{"compound": "fcc Rh(111)/H/fcc Rh(111) junction with 7.1 H atoms per nm²", "system": "stacking from bottom to top, close-packed rows parallel, leads aligned", "method": "r2SCAN", "remark": "an idealized interface", "net Bader charge per unit area of the H [e/nm²]": -0.7}